Simulation summary

| formula | symmetry | case | measured | method | remark | result |
|---|---|---|---|---|---|---|
| CdCaSi2O6 | C2/c | - | - | PBEsol | - | calculated bandgap energy 3.63 eV |
| Mo3WTe8 | Imm2 | neutral W-on-Mo antisite defect (site 2 of 2), periodic cell with 24 atoms | - | r²SCAN+rVV10 | - | calculated widest band gap in the vicinity of the Fermi level 0.855 eV; calculated E_gap (HOMO-LUMO) 0.855 eV |
| γ-CsPbI3 | Pnma | (010) surface, 9.8 Å film | - | WC | - | calculated minimum direct band gap 2.775 eV |
| orthorhombic MgSiN2 | Pna21 | (100) surface, 7.9 Å film | - | PBEsol | - | E_vac − E_VBM 4.85 eV |
| ReW2O9 | Cmmm | O-site Cl (site 1 of 4), 1/18 substitution | - | PBEsol | - | substitutional energy 1.43 eV |
| Al2GaP3 | P3m1 | (11-20) facet, 5.8 Å thin film | - | LDA | - | average distance from each atom to its closest neighbor 2.321 Å; extent of the slab's atomic coordinates along the surface normal 4.221 Å; shortest interatomic distance d_min 2.298 Å |
| Ga4Sb3Bi | P-4m2 | Sb-site S (site 2 of 2), 1/12 substitution | - | PET-MAD-S 1.6 (machine-learned potential) | - | substitutional energy 0.01 eV |
| SiO2 (silica) | I-4 | (1 1 0) facet, 18.8 Å thin film | SiO2 (amorphous): electron affinity 0.9 eV (300 K, approximate) | PBE | - | electron affinity (EA) 4.34 eV |
| Ga3P2As | I-4m2 | (1 0 0) facet, 5.8 Å thin film | - | HSE06@PBE | - | calculated bandgap energy 0.80 eV |
| SnGe | Pmna | (1 0 0) facet, H-terminated 6.4 Å slab | - | r2SCAN | - | E_vac − E_VBM 4.75 eV |
| WMo3SeTe7 | Pm | sheet, 2 layers | - | vdW-DF-cx | - | near-Fermi-level density of states (DOS, window half-width ≈ 0.2 eV) 0.297 states/eV per atom |
| WMoHf2O10 | Pm | - | - | MACE-MPA-0 (machine-learned potential) | - | mean atomic volume 18.1 Å³/atom |
| ReO3-type tungsten trioxide | - | - | WO3 (P21/c): density 7.16 g/cm³ (crystalline, approximate) | LDA | - | volumetric mass density 7.067 g/cm^3; average distance from each atom to its closest neighbor 1.895 Å; average nearest-neighbor distance around W (CN = 6) 1.895 Å |
| orthorhombic bismuth selenide | - | (1 0 0) facet, 17.5 Å thin film | - | PBE+D3(BJ) | doubtful: it includes the strain energy of another functional's geometry | γ_surf 0.31 J/m^2 |
| BaSe2 (barium diselenide) | C2/c | - | - | HSE06 | - | calculated bandgap energy 1.51 eV |
| ZrHfSi2Se2 | P4mm | - | - | PBE | - | maximum phonon frequency at Γ (simulation cell) 392.4 1/cm |
| delta-Ni2Al3 | P-3m1 | (10-10) facet, 10.5 Å thin film | - | PET-OMat-S (machine-learned potential) | - | γ_surf 2.18 J/m^2 |
| luzonite-type Ga3InP4 | - | - | - | LDA | - | aggregate shear-wave velocity VS 3.308 km s⁻¹; Debye temperature derived from elastic moduli 397.0 K |
| PdPt3 | Pm-3m | - | - | r2SCAN | - | formation energy -0.03 eV per atom |
| GaIn3Te2Se2 | P3m1 | In-site Ge (next to 1 In and 3 Se), 1/12 substitution | - | PBE+D3(BJ) | - | a 4.114 Å; lattice parameter c 16.63 Å; mean dopant–neighbour distance over the 4 closest atoms 2.628 Å; relative change in volume per atom -0.469 % |
| B2 TlMg | - | neutral C interstitial, periodic cell with 32 atoms | - | PBEsol | - | near-Fermi-level density of states (DOS, window half-width ≈ 0.4 eV) 0.393 states/eV per atom |
| ZrHfSSe3 | C2/m | - | - | r²SCAN+D3(BJ) | - | calculated bandgap energy 0.61 eV |
| alpha-tin | - | neutral lattice vacancy, relative to the pure elements, supercell of 32 atoms | Sn (I41/amd): vacancy formation energy 0.51 eV (single-vacancy assignment uncertain) | PBEsol | - | defect formation enthalpy ΔHf 1.83 eV |
| FeCo2 | P-3m1 | (0001) surface, 12.3 Å film | - | PBE | - | near-Fermi-level density of states (DOS, window half-width ≈ 0.2 eV) 1.273 states/eV per atom; spin polarization P close to the Fermi level -71.85 %; highest spin moment of any atom 2.493 Bohr magnetons |